Calculated properties

[r²SCAN shifted to the HSE06 gap] monoclinic barium aluminum fluoride (BaAlF5) [C2/c]: long-wavelength index of refraction = 1.45, electronic dielectric constant = 2.12, refractive index n (λ = 589 nm) = 1.46, long-wavelength Δn = 0.027, refractive-index anisotropy at 589 nm = 0.028, V_d = 110
[DFT-r2SCAN] Ca2YPt4Ge3 [P-4m2]: reflectance dip wavelength = 470 nm, reflectance R(λ_dip) = 39 %
[DFT-r2SCAN] hexagonal titanium ruthenium arsenide (TiRuAs) [P-62m]: interband ε_2 at 0.5 eV = 54, interband ε_2 at 0.75 eV = 37, interband ε_2 at 1 eV = 29, interband ε_2 at 1.25 eV = 28, interband ε_2 at 1.5 eV = 27, interband ε_2 at 2 eV = 28
[r²SCAN+U] Rb2FeSbF6 [I4/mmm]: Rb 4p PDOS per atom integrated over occupied states = 6.0, mean energy of the filled rubidium 4p states measured from the valence band edge = -11.29 eV, Fe 3d PDOS per atom integrated over occupied states = 6.1, mean energy of the filled iron 3d states measured from the valence band edge = -3.28 eV, Sb 5s PDOS per atom integrated over occupied states = 1.8, mean energy of the filled antimony 5s states measured from the valence band edge = -7.49 eV
[DFT-r2SCAN] tetragonal Y2AgAl intermetallic [P4/mmm]: volume per atom = 24 A^3/atom
[r²SCAN+rVV10] triclinic C16H28N2NiO10S4 [P-1]: C 2p PDOS per atom integrated over occupied states = 2.5, mean energy of the filled carbon 2p states measured from the valence band edge = -6.05 eV, O 2p PDOS per atom integrated over occupied states = 4.7, mean energy of the filled oxygen 2p states measured from the valence band edge = -4.92 eV, S 3p PDOS per atom integrated over occupied states = 4.3, mean energy of the filled sulfur 3p states measured from the valence band edge = -2.98 eV
[DFT-r2SCAN] orthorhombic La3Mg2Co intermetallic [Cmmm]: avg. Bader vol. (La) = 30.0 Å³, avg. Bader vol. (Mg) = 30.7 Å³, avg. Bader vol. (Co) = 22.8 Å³
[r²SCAN+U] monoclinic manganese gallium oxide (Mn2Ga4O9) [C2/c]: O 2p PDOS per atom integrated over occupied states = 5.0, mean energy of the filled oxygen 2p states measured from the valence band edge = -3.63 eV
[DFT-HSE06] tetragonal vanadium fluoride (VF4) [I4/mmm]: theoretical band-gap energy = 3.9 eV
[DFT-r2SCAN] tetragonal ZrPd9Au2 intermetallic [P4/mmm]: avg. Bader vol. (Zr) = 12.1 Å³, avg. Bader vol. (Pd) = 15.7 Å³, avg. Bader vol. (Au) = 17.5 Å³
[r²SCAN + spin-orbit coupling] rhombohedral MgSO3 [R-3]: spin-orbit-induced spin splitting in the valence band = 0.00 meV, VB spin-splitting coefficient α = 0.00 eV Å, CB spin splitting = 0.00 meV, spin-splitting parameter α of the conduction band = 0.00 eV Å
[r²SCAN+rVV10] Rb3TbEr2S6 [C2/m]: volume per atom = 27 A^3/atom
[DFT-r2SCAN] GeVS2 [P63/mmc]: intensity reflection coefficient at 450 nm = 55 %, intensity reflection coefficient at 550 nm = 54 %, intensity reflection coefficient at 633 nm = 47 %, intensity reflection coefficient at 650 nm = 48 %
[DFT-r2SCAN] Sc3GaN [Cmcm]: resistivity–mean free path product along the worst axis = 168 ×10⁻¹⁶ Ω m²
[DFT-r2SCAN] tetragonal LaZr2Ga2 intermetallic [I4/mmm]: spontaneous magnetization = 0.18 T, spin polarization at the Fermi level = 6 %
[r²SCAN+rVV10] KNiPaTe3 [P21/m]: Ni spin moment magnitude (with SOC) = 0.11 Bohr magnetons, Pa spin moment magnitude (with SOC) = 0.20 Bohr magnetons, total spin moment (SOC included) = 0.11 μB per formula unit